The removal of one surface atom as SiF4(g) on F-exchanged OH,H-co-terminated Si(100)-(2×1) (one OH and one H per dimer, every OH on the same side of the row) with 3.4 OH per nm² converted to F (A = 1.18 nm² per surface cell) was studied in RPBE//r2SCAN+rVV10 (remark: not checked against measurements; an upper bound), where its removal energy (at the easiest site found, with any ligands taken from the surface) equals 4.36 eV. An O atom (bonded to 1 In and 2 Ga; 3.49 Å from the defect) at an O vacancy holding one H (charge -1; as H on metal; the missing O was bonded to 1 In and 2 Ga; nearest metals Ga at 1.7 Å, Ga at 1.8 Å, In at 2.5 Å, Ga at 3.4 Å and Zn at 3.4 Å) in amorphous InGaZnO4 (cooled at 270 K/ps) was studied in r2SCAN (remark: not checked against measurements; a learned potential made the glass; metals trap two of the electrons, and in HSE06 such forms are almost never as stable as charge +1; includes a lasting rearrangement of the glass; without the cell's charged background, about 0.2 eV higher per unit of positive charge; with the core hole its sign may differ), where its initial-state O 1s binding-energy shift (relative to its element's mean in the defect-free film) equals 0.57 eV and its initial-state O 1s binding-energy shift (relative to the same atom without the defect) equals 0.11 eV. Within PBE0-D3(BJ), the gas-phase reaction GaH2(NEt2) → GaH(NEt2) + H (remark: not checked against measurements) is found to have a bond dissociation enthalpy at 298 K of 327.8 kJ/mol and a reaction entropy at 298 K and 1 bar of 122 J/(mol K). Within rev-vdW-DF2, the band of the bend of OH bonded to Si (2 modes per cell) at the reacting site before the step O-HfCl3* + H2O → O-HfCl2(OH)* + HCl (earlier: HfCl4 binds at O-H and loses Cl as HCl) on α-cristobalite SiO2(101) with a single-silanol density of 4.9 nm⁻² (A_cell = 1.6 nm²) (remark: not checked against measurements; less sure, as it couples to atoms that were held) is found to have an infrared intensity (per cell, field normal to the surface) of 74 km/mol.